HSE06 hybrid DFT predicts that an added S atom (bonded to 1 H at 1.34 Å and 1 Si at 2.13 Å with an angle of 97°; 0.4 Å into the amorphous SiO2 from the Si/SiO2 interface at the channel's upper face) at a Si dangling bond (backed by two Si and one O) with added SH (charge 0; at the Si/SiO2 interface at the channel's upper face) in a stack of HfO2/SiO2/(001) Si heterostructure (remark: one small model of the interface) has a q_S (IAO, ground state) of -0.26 e.

HSE06 hybrid DFT predicts that an added S atom (bonded to 1 Si at 2.12 Å; 2.6 Å into the amorphous SiO2 from the interface) at a Si dangling bond (backed by three O) with added S (charge 0; spin moment 1 μB; 2.9 Å into the amorphous SiO2 from the interface) in a stack of SiO2 on (001) silicon (remark: one small model of the interface) has a q_S (IAO, ground state) of -0.18 e.